{"compound": "ZnGa2O4(100) (Fd-3m) on SiC(100) (F-43m), lattice match 2", "method": "r2SCAN+rVV10", "shortest distance across the interface [Å]": 1.75, "interface dipole barrier [eV]": -1.58}
{"compound": "Fm-3m Co2MnSi(110) on Fd-3m MgAl2O4(110)", "method": "r2SCAN+rVV10", "shortest distance across the interface [Å]": 1.89, "interface dipole barrier [eV]": 0.935}
{"compound": "NbIr3(100) (Pm-3m) on CdO(100) (Fm-3m)", "method": "r2SCAN+rVV10", "shortest distance across the interface [Å]": 1.93, "interface dipole barrier [eV]": 1.55}
{"compound": "Co(0001) (P63/mmc) on V(111) (Im-3m)", "method": "r2SCAN+rVV10", "shortest distance across the interface [Å]": 2.35, "work function of Co minus that of V [eV]": 1.27}
{"compound": "HfC(100) (Fm-3m) on CaO(100) (Fm-3m), lattice match 2", "method": "r2SCAN+rVV10", "shortest distance across the interface [Å]": 2.16, "interface dipole barrier [eV]": 1.58}
{"compound": "Fm-3m Au(100) on C2/m Ga2O3(100)", "method": "r2SCAN+rVV10", "shortest distance across the interface [Å]": 2.69, "interface dipole barrier [eV]": 0.728}
{"compound": "Pd3B(001) (Pnma) on CaS(100) (Fm-3m)", "method": "r2SCAN+rVV10", "shortest distance across the interface [Å]": 1.94, "interface dipole barrier [eV]": 1.85}
{"compound": "P-3m1 HfTe2(0001) on F-43m BeTe(110)", "method": "r2SCAN+rVV10", "shortest distance across the interface [Å]": 3.77, "interface dipole barrier [eV]": 0.119}
{"compound": "MnGa(110) (P4/mmm) on LaAlO3(100) (Pm-3m)", "method": "r2SCAN+rVV10", "shortest distance across the interface [Å]": 2.05, "interface dipole barrier [eV]": 2.27}
{"compound": "AcH2(111) (Fm-3m) on SrF2(111) (Fm-3m)", "method": "r2SCAN+rVV10", "shortest distance across the interface [Å]": 2.51, "interface dipole barrier [eV]": 0.645}
{"compound": "ZrC(100) (Fm-3m) on BaSe(100) (Fm-3m)", "method": "r2SCAN+rVV10", "shortest distance across the interface [Å]": 3.04, "interface dipole barrier [eV]": 0.905}
{"compound": "Pt(100) (Fm-3m) on CaS(100) (Fm-3m)", "method": "r2SCAN+rVV10", "shortest distance across the interface [Å]": 2.38, "interface dipole barrier [eV]": 2.45}
{"compound": "TaC(100) (Fm-3m) on CaO(100) (Fm-3m)", "method": "r2SCAN+rVV10", "shortest distance across the interface [Å]": 1.99, "interface dipole barrier [eV]": 2.23}
{"compound": "MgAg(110) (Pm-3m) on PbF2(110) (Fm-3m)", "method": "r2SCAN+rVV10", "shortest distance across the interface [Å]": 1.92, "interface dipole barrier [eV]": 1.03}
{"compound": "Fm-3m TiN(100) on Fm-3m BaF2(110)", "method": "r2SCAN+rVV10", "shortest distance across the interface [Å]": 2.46, "interface dipole barrier [eV]": 1.88}
{"compound": "Co2FeAl(100) (Fm-3m) on LiBr(100) (Fm-3m)", "method": "r2SCAN+rVV10", "shortest distance across the interface [Å]": 2.85, "interface dipole barrier [eV]": 0.998}
{"compound": "MoC(10-10) (P-6m2) on AlN(10-10) (P63mc), lattice match 2", "method": "r2SCAN+rVV10", "shortest distance across the interface [Å]": 1.53, "interface dipole barrier [eV]": 1.42}
{"compound": "P6422 TaSi2(10-10) on F-43m GaP(110)", "method": "r2SCAN+rVV10", "shortest distance across the interface [Å]": 2.35, "interface dipole barrier [eV]": -1.18}
{"compound": "MoSi2(001) (I4/mmm) on BaS(100) (Fm-3m), lattice match 2", "method": "r2SCAN+rVV10", "shortest distance across the interface [Å]": 2.41, "interface dipole barrier [eV]": 2.40}
{"compound": "Fm-3m CaO(100) on Pn-3m SiC2N4(100)", "method": "r2SCAN+rVV10", "shortest distance across the interface [Å]": 1.65}
{"compound": "Hf(0001) (P63/mmc) on GaN(11-20) (P63mc), lattice match 4", "method": "r2SCAN+rVV10", "shortest distance across the interface [Å]": 2.21, "interface dipole barrier [eV]": 0.688}
{"compound": "W(111) (Im-3m) on ZnS(0001)A (P63mc) [4H polytype]", "method": "r2SCAN+rVV10", "shortest distance across the interface [Å]": 2.40, "interface dipole barrier [eV]": -0.574}
{"compound": "HgIn(11-20) (R-3m) on AlSb(111)B (F-43m), lattice match 3", "method": "r2SCAN+rVV10", "shortest distance across the interface [Å]": 2.62, "interface dipole barrier [eV]": -0.513}
{"compound": "Ta(100) (Im-3m) on Y6WO12(01-12) (R-3)", "method": "r2SCAN+rVV10", "shortest distance across the interface [Å]": 1.92, "interface dipole barrier [eV]": 0.917}